Computed values

Task: estimate the r²SCAN+SOC result for the (010) surface of AuAl intermetallic [Pnma, no. 62] (film 8.8 angstroms in thickness).
Answer: vacuum work function 4.33 eV

Task: estimate the HISS result for the (100) surface of Cu7Al3 [C2/m] (12.8 Å film).
Answer: vacuum work function 4.25 eV

Q: What does DFT (r2SCAN) give for a thin (001)-oriented layer of titanium ruthenium arsenide Ti5Ru6As (roughly 13 angstroms thick, using the ordered phase's crystallographic axes, outermost titanium atoms replaced by vanadium) (remark: doubtful)?
A: The vacuum work function is 4.62 eV.

Task: estimate the MS-PBEl result for a (010) film of TiIr (about 8 Å thick ({110} on the underlying tetragonal axes), with Pt for the outermost Ir).
Answer: vacuum work function 4.24 eV

Task: estimate the hybrid DFT (HSE06) result for the (100) surface of BaRuIrAs2 [I-4m2] (4.1 Å film).
Answer: vacuum work function 4.31 eV

Q: What does MS-PBEl give for the (100) surface of calcium palladium antimonide Ca2Pd3Sb2 [C2/m, no. 12] (film 5.0 angstroms in thickness)?
A: The vacuum work function is 3.59 eV.

Task: estimate the hybrid DFT (HSE06) result for the (100) surface of strontium ruthenium rhodium phosphide SrRuRhP2 [I-4m2, no. 119] (film 3.9 angstroms in thickness).
Answer: vacuum work function 4.47 eV

Q: What does hybrid DFT (HSE06) give for the (100) surface of calcium copper gallium germanide CaCu2GaGe [Imm2, no. 44] (film 12.0 angstroms in thickness)?
A: The vacuum work function is 3.41 eV.

Q: What does DFT (r2SCAN) give for a Sn-for-Ti substitution in a sheet of zirconium titanium selenide ZrTi3Se8 (1 out of 9)?
A: The vacuum work function is 5.59 eV.

Q: What does DFT (r2SCAN) give for a thin (11-20)-oriented layer of As1 Ba1 Ge1 (t ≈ 9 Å, outermost As atoms replaced with P)?
A: The vacuum work function is 2.98 eV.

Q: What does r²SCAN+rVV10 give for the (110) surface of Hf5Te4 [I4/m] (7.5 Å film)?
A: The vacuum work function is 3.54 eV.

Task: estimate the DFT (r2SCAN) result for a thin (10-10)-oriented layer of Sc2FeCo3 intermetallic (roughly 8 angstroms thick, using the ordered phase's crystallographic axes, outermost scandium atoms replaced by zirconium) (remark: doubtful).
Answer: vacuum work function 3.48 eV

Task: estimate the r²SCAN+D3(BJ) result for the (11-20) surface of CuAl4 [R-3m] (11.2 Å film).
Answer: vacuum work function 4.24 eV

Task: estimate the hybrid DFT (HSE06) result for the (100) surface of InGa2Sn intermetallic [P4/nmm, no. 129] (film 7.4 angstroms in thickness).
Answer: vacuum work function 3.99 eV

Q: What does DFT (r2SCAN) give for the (11-20) surface of Mg4Pt2PdAg [R-3m] (11.2 Å film)?
A: The vacuum work function is 4.11 eV.

Q: What does DFT (r2SCAN) give for the (100) surface of V5Mo2 intermetallic [C2/m, no. 12] (film 4.5 angstroms in thickness)?
A: The vacuum work function is 3.65 eV.